DFT results

HSE06 on r²SCAN+rVV10 geometries gives a free-standing (100) film of 6 cation layers cut from polar orthorhombic (Pca21) HfO2 (polar axis c, at +3% biaxial strain, bare) (remark: not checked against measurements) an E_bulk(parent crystal, same strain) − E_bulk(monoclinic P21/c, unstrained) of 154.8 meV per cation.

r²SCAN+rVV10 predicts that the reaction Br(g) → Br(surface) on initially unpassivated, dimerized germanium (100) in the buckled p(2×2) structure, after adsorbing 6.3 bromine atoms per nm² (in-plane supercell area: 1.28 nm2) (remark: this method missed its lab check on metals) has an integral reaction energy at this coverage, averaged from zero coverage of -3.16 eV.

B2GP-PLYP-D3(BJ)//ωB97X-D3(BJ) predicts that the gas-phase ion-pair formation e⁻ + RhCp(NCMe) → RhCp⁻ + MeCN⁺ + e⁻ (NCMe: acetonitrile) (remark: not checked against measurements) has a 0 K thermochemical limit for the reaction of 12.64 eV.

optB88-vdW//rev-vdW-DF2 gives HCHO/Ru(10-11) (remark: the same calculation in rev-vdW-DF2 missed its lab check on binding energies) a harmonic ΔG_ads at 200 °C, 10 Pa of -0.57 eV, a harmonic ΔG_ads at 300 °C, 10 Pa of -0.30 eV and a harmonic ΔG_ads at 400 °C, 10 Pa of -0.04 eV.

scalar-relativistic CCSD(T) gives the isolated neutral As–Au diatomic system (lowest state found, referenced to the free atoms) (remark: not checked against measurements) a potential energy of interaction with the atoms 1.8 Å apart of 2.374 eV, a potential energy of interaction with the atoms 2 Å apart of -0.942 eV and a potential energy of interaction with the atoms 2.2 Å apart of -2.010 eV.

r²SCAN+rVV10 gives polar orthorhombic (Pca21) Hf0.5Zr0.5O2 with Sc on 6.25% of the cation sites and compensating vacancies on 1.56% of the O sites (ε_biax = 0%, (111) film, one Hf15Zr15Sc2O63 SQS, monodomain, axes: 1 long, 3 along P (P = 0 in fluorite)) (remark: not checked against measurements) an elastic stiffness coefficient c44 (Voigt notation) of 86 GPa, an elastic stiffness coefficient c55 (Voigt notation) of 86 GPa and an elastic stiffness coefficient c66 (Voigt notation) of 122 GPa.

r²SCAN predicts that manganese at the Σ5 (310)[001] symmetric tilt grain boundary in fcc iridium (on an Ir site at a distance of 0.6 Å from the grain boundary plane, 1 solute atom per 0.94 nm² of boundary) (remark: this method missed its lab check) has an energy of the segregated solute minus that of the solute on a substitutional site in bulk Ir of 0.36 eV.

PBE0-D3(BJ)//ωB97X-D3(BJ) (ωB97X-V for some structures) predicts that the product complex of the gas-phase abstraction Ni(tmeda)Cl2 + SiH3 → Ni(tmeda)Cl + SiH3Cl (doublet; tmeda: tetramethylethylenediamine) (remark: not checked against measurements) has a ΔH_298 with respect to the isolated reactants of -145.8 kJ/mol.

optB88-vdW//r²SCAN+rVV10 gives (1-ethyl-1,4-cyclohexadiene)(ethylbenzene)ruthenium adsorbed on a full inhibitor layer of bis(dimethylamino)dimethylsilane (bound by SiMe2(NMe2)2 + H* → SiC4H12N* + C2H7N; 0.7 per nm²) on methylated amorphous SiO2 as a model for SiOCH, with 2.8 Si–CH3 nm⁻² and 1.4 OH nm⁻² (1.45 nm² periodic slab model) (remark: not checked against measurements; one patch of a glass that a learned potential made; the slab may have a lower form) an adsorption energy for molecular (undissociated) adsorption, negative if favourable of -0.98 eV.

r²SCAN+rVV10 predicts that the reaction Al* + 3 F* + pyridine(g) → Al vacancy + AlF3(py)(g) (py = pyridine) at a top Al atom (originally bonded to 3 O and 3 F) on fluorinated α-Al2O3 (0001) surface with an F coverage of 15.3 nm⁻² (in-plane supercell area: 1.37 nm2) (remark: not checked against measurements) has an overall reaction energy per atom removed of 2.85 eV.

harmonic transition-state theory on optB88-vdW//rev-vdW-DF2 predicts that CHNH* → HCN* + H* on Ni/Si-terminated NiSi(111) (remark: the same calculation in rev-vdW-DF2 missed its lab check on barriers) has a 200 °C forward rate constant, log10(k/s⁻¹) of 0.6, a 300 °C forward rate constant, log10(k/s⁻¹) of 3.0, a 400 °C forward rate constant, log10(k/s⁻¹) of 4.6 and a log10 of the site-normalized backward rate constant in s⁻¹ at unit coverages, 300 °C of -0.5.

rev-vdW-DF2 predicts that CH3CH2CH3* dissociation to CH3CH2CH2* + H* at the (321) surface of molybdenum (remark: this method missed its lab check) has a barrier height from the adsorbed reactant to the transition state of 0.51 eV and an ETS relative to the gas-phase reactant of -0.02 eV.

LAK on r²SCAN geometries predicts that an O atom (bonded to 3 Zn; 2.95 Å from the defect) at interstitial H (charge -1; as a hydroxyl; nearest metals Zn at 2.4 Å, Ga at 2.4 Å, Zn at 2.4 Å, Zn at 2.7 Å and Zn at 2.7 Å) in amorphous gallium zinc oxide with an atomic Ga:Zn ratio of 1:2 (remark: such values missed their lab check; a learned potential made the glass; metals trap two of the electrons, and in HSE06 such forms are almost never as stable as charge +1) has a C_Q (e²qQ/h) of ¹⁷O of 4.69 MHz.

r²SCAN+rVV10 predicts that P21/c-phase Hf0.75Zr0.25O2 with an uncompensated oxygen-vacancy concentration of 4.69% of oxygen sites (fully relaxed Hf24Zr8O61 supercell, one special quasi-random structure) (remark: not checked against measurements) has an average low-frequency dielectric constant at constant strain of 18.2, an ε∞ (mean) of 5.32, a smallest principal value of εr^S (static) of 14.9, an intermediate principal value of the clamped static dielectric tensor of 19.0 and a largest principal static relative permittivity ε^S of 20.8.

transition-state theory on rev-vdW-DF2//r²SCAN+rVV10 gives the reaction O-H* + MoO2Cl2 → O-MoO2Cl* + HCl at a full inhibitor layer of bis(dimethylamino)dimethylsilane (bound by SiMe2(NMe2)2 + H* → SiC4H12N* + C2H7N; 3.1 per nm²) on amorphous Ta2O5 with 4.7 OH per nm² (1.27 nm² cell, gas at 10 Pa) (remark: not checked against measurements; an unconfirmed saddle; one patch of a glass that a learned potential made; the slab has a lower form; with estimated vibrations) an Arrhenius activation energy of the surface reaction starting from the adsorbed state at 400 °C of 1.53 eV, a log10 k_fwd (k_fwd in s⁻¹, adsorbed reactant) at 400 °C of 1.8, a log10 of the reverse rate constant in s⁻¹ at 400 °C of 12.6 and a log10 of the reaction probability at 400 °C of -11.1.

r²SCAN+rVV10 gives W(CO)6 on Cl-terminated Si0.5Ge0.5(100)-(2×1), with one Cl per dimer atom (not dissociated, surface concentration 0.82E14 cm-2) (remark: one random arrangement of the alloy) a surface distortion energy of 0.15 eV, an adsorbate deformation energy of 0.00 eV, an interaction energy between the deformed adsorbate and the deformed surface of -0.62 eV and a nonlocal dispersion contribution to the adsorption energy of -0.49 eV.